First-principles data

AgTaS3 (space group Pnma) by r2SCAN with spin–orbit coupling => valence-band spin-splitting energy 0.00 meV, k-linear spin-splitting coefficient of the valence band 0.00 eV Å, conduction-band spin splitting 0.00 meV, CB spin-splitting coefficient α 0.00 eV Å
Hf2ON2 (space group P1) by r2SCAN with spin–orbit coupling => valence-band spin-splitting energy 49 meV, conduction-band spin splitting 0.00 meV, CB spin-splitting coefficient α 0.07 eV Å
YbSnI4 (space group P2/m) by r2SCAN with spin–orbit coupling => valence-band spin-splitting energy 0.00 meV, k-linear spin-splitting coefficient of the valence band 0.00 eV Å, conduction-band spin splitting 0.00 meV, CB spin-splitting coefficient α 0.00 eV Å
RbNaReH9 (space group Pnma) by r2SCAN with spin–orbit coupling => valence-band spin-splitting energy 0.00 meV, k-linear spin-splitting coefficient of the valence band 0.00 eV Å, conduction-band spin splitting 0.00 meV, CB spin-splitting coefficient α 0.00 eV Å
NaInAs2O7 (space group C2/c) by r2SCAN with spin–orbit coupling => valence-band spin-splitting energy 0.00 meV, k-linear spin-splitting coefficient of the valence band 0.00 eV Å, conduction-band spin splitting 0.00 meV, CB spin-splitting coefficient α 0.00 eV Å
Rb7Cu3O8 (space group P1) by r2SCAN with spin–orbit coupling => valence-band spin-splitting energy 2 meV, conduction-band spin splitting 0.00 meV
Ba3Sb2 (space group I-42d) by r2SCAN with spin–orbit coupling => valence-band spin-splitting energy 0.00 meV, conduction-band spin splitting 0.00 meV
C18H17BrO4 (space group P-1) by r2SCAN with spin–orbit coupling => valence-band spin-splitting energy 0.00 meV, k-linear spin-splitting coefficient of the valence band 0.00 eV Å, conduction-band spin splitting 0.00 meV, CB spin-splitting coefficient α 0.00 eV Å
CsLa(NH2)4 (space group Cc) by r2SCAN with spin–orbit coupling => valence-band spin-splitting energy 0.00 meV, conduction-band spin splitting 0.00 meV
RbBaAlH6 (space group F-43m) by r2SCAN with spin–orbit coupling => valence-band spin-splitting energy 0.00 meV, conduction-band spin splitting 0.00 meV
Na4FeH6 (space group P4/mnc) by r2SCAN with spin–orbit coupling => valence-band spin-splitting energy 0.00 meV, k-linear spin-splitting coefficient of the valence band 0.00 eV Å, conduction-band spin splitting 0.00 meV, CB spin-splitting coefficient α 0.00 eV Å
RbLa(CO3)2 (space group C2/c) by r2SCAN with spin–orbit coupling => valence-band spin-splitting energy 0.00 meV, k-linear spin-splitting coefficient of the valence band 0.00 eV Å, conduction-band spin splitting 0.00 meV, CB spin-splitting coefficient α 0.00 eV Å
MgSeO3 (space group Pnma) by r2SCAN with spin–orbit coupling => valence-band spin-splitting energy 0.00 meV, k-linear spin-splitting coefficient of the valence band 0.00 eV Å, conduction-band spin splitting 0.00 meV, CB spin-splitting coefficient α 0.00 eV Å
Pb3Zr2TiO9 (space group P3m1) by r2SCAN with spin–orbit coupling => valence-band spin-splitting energy 17 meV, k-linear spin-splitting coefficient of the valence band 0.36 eV Å, conduction-band spin splitting 10 meV, CB spin-splitting coefficient α 0.30 eV Å
In3AsSe2S (space group Pmn21) by r2SCAN with spin–orbit coupling => valence-band spin-splitting energy 0.00 meV, conduction-band spin splitting 0.00 meV, CB spin-splitting coefficient α 0.19 eV Å
YIn3S6 (space group P21/m) by r2SCAN with spin–orbit coupling => valence-band spin-splitting energy 0.00 meV, k-linear spin-splitting coefficient of the valence band 0.00 eV Å, conduction-band spin splitting 0.00 meV, CB spin-splitting coefficient α 0.00 eV Å